First-principles data

| compound | symmetry | functional | result |
|---|---|---|---|
| Lu2Mo2C3 | C2/m | DFT (r2SCAN) | interband ε2 (3 eV) 14; interband ε2 (5 eV) 8.4 |
| CuAl intermetallic | P2<sub>1</sub>2<sub>1</sub>2<sub>1</sub> | DFT (r2SCAN) | interband ε2 (3 eV) 14; interband ε2 (5 eV) 6.3 |
| Y<sub>6</sub>Sn<sub>2</sub>TeSe<sub>3</sub> | C2/m | r2SCAN+rVV10 | interband ε2 (3 eV) 8.0; interband ε2 (5 eV) 7.7 |
| V<sub>6</sub>AuAs (vanadium gold arsenide) | Pm-3 | DFT (r2SCAN) | interband ε2 (0.5 eV) 67; interband ε2 (0.75 eV) 58; interband ε2 (1 eV) 42; interband ε2 (1.25 eV) 42; interband ε2 (1.5 eV) 43; interband ε2 (2 eV) 32 |
| Eu<sub>3</sub>Ga<sub>5</sub> intermetallic | Cmcm | DFT (r2SCAN) | interband ε2 (3 eV) 18; interband ε2 (5 eV) 5.9 |
| MoCrRh<sub>6</sub> intermetallic | P4/mmm | DFT (r2SCAN) | interband ε2 (0.5 eV) 110; interband ε2 (0.75 eV) 70; interband ε2 (1 eV) 65; interband ε2 (1.25 eV) 60; interband ε2 (1.5 eV) 58; interband ε2 (2 eV) 46 |
| YTe<sub>2</sub>Se | Cmcm | r2SCAN+rVV10 | interband ε2 (3 eV) 4.0; interband ε2 (5 eV) 9.5 |
| La<sub>4</sub>Ni<sub>2</sub>Cu<sub>5</sub> intermetallic | P2/m | DFT (r2SCAN) | interband ε2 (3 eV) 11; interband ε2 (5 eV) 5.2 |
| CeZnGeO | P4/nmm | DFT (r2SCAN) | interband ε2 (3 eV) 5.4; interband ε2 (5 eV) 11 |
| La3IrC4 | C2/m | DFT (r2SCAN) | interband ε2 (0.5 eV) 47; interband ε2 (0.75 eV) 42; interband ε2 (1 eV) 39; interband ε2 (1.25 eV) 31; interband ε2 (1.5 eV) 18; interband ε2 (2 eV) 9.0 |
| Ti4InC2As | P-6m2 | DFT (r2SCAN) | interband ε2 (3 eV) 13; interband ε2 (5 eV) 12 |
| Zr<sub>3</sub>OsCu intermetallic | Cmcm | DFT (r2SCAN) | interband ε2 (3 eV) 15; interband ε2 (5 eV) 13 |
| TaVCr<sub>4</sub> intermetallic | F-43m | DFT (r2SCAN) | interband ε2 (3 eV) 27; interband ε2 (5 eV) 13 |
| SrPd<sub>2</sub>Ag<sub>3</sub> intermetallic | P6/mmm | DFT (r2SCAN) | interband ε2 (0.5 eV) 28; interband ε2 (0.75 eV) 33; interband ε2 (1 eV) 28; interband ε2 (1.25 eV) 17; interband ε2 (1.5 eV) 14; interband ε2 (2 eV) 8.6 |
| Zr3Ir2Si3 | Cmcm | DFT (r2SCAN) | interband ε2 (0.5 eV) 38; interband ε2 (0.75 eV) 22; interband ε2 (1 eV) 18; interband ε2 (1.25 eV) 18; interband ε2 (1.5 eV) 20; interband ε2 (2 eV) 18 |
| SrPd<sub>2</sub>Si<sub>2</sub> (strontium palladium silicide) | I4/mmm | DFT (r2SCAN) | interband ε2 (3 eV) 6.4; interband ε2 (5 eV) 5.8 |
| Ca<sub>3</sub>Cu<sub>4</sub>Sb<sub>4</sub> (calcium copper antimonide) | P-3m1 | DFT (r2SCAN) | interband ε2 (0.5 eV) 10; interband ε2 (0.75 eV) 11; interband ε2 (1 eV) 7.3; interband ε2 (1.25 eV) 6.4; interband ε2 (1.5 eV) 12; interband ε2 (2 eV) 13 |
| MnCoRuSb (manganese cobalt ruthenium antimonide) | F-43m | DFT (r2SCAN) | interband ε2 (0.5 eV) 22; interband ε2 (0.75 eV) 7.5; interband ε2 (1 eV) 7.1; interband ε2 (1.25 eV) 9.7; interband ε2 (1.5 eV) 10; interband ε2 (2 eV) 15 |
| PtZn<sub>2</sub>In intermetallic | P6<sub>3</sub>/mmc | DFT (r2SCAN) | interband ε2 (3 eV) 15; interband ε2 (5 eV) 5.9 |
| Nb<sub>6</sub>NiRu<sub>5</sub> intermetallic | C2/m | DFT (r2SCAN) | interband ε2 (3 eV) 28; interband ε2 (5 eV) 15 |
| Na2HfSnTe4 | No. 10 | r2SCAN+rVV10 | interband ε2 (0.5 eV) 0.49; interband ε2 (0.75 eV) 0.32; interband ε2 (1 eV) 1.3; interband ε2 (1.25 eV) 7.1; interband ε2 (1.5 eV) 14; interband ε2 (2 eV) 5.5 |
| Sc4AsS2 | Cmcm | DFT (r2SCAN) | interband ε2 (3 eV) 6.2; interband ε2 (5 eV) 6.4 |
| BiCuS | Pnma | DFT (r2SCAN) | interband ε2 (0.5 eV) 3.6; interband ε2 (0.75 eV) 6.3; interband ε2 (1 eV) 9.8; interband ε2 (1.25 eV) 11; interband ε2 (1.5 eV) 11; interband ε2 (2 eV) 14 |
| Ni<sub>2</sub>IrSi (nickel iridium silicide) | P4/mmm | DFT (r2SCAN) | interband ε2 (3 eV) 16; interband ε2 (5 eV) 7.8 |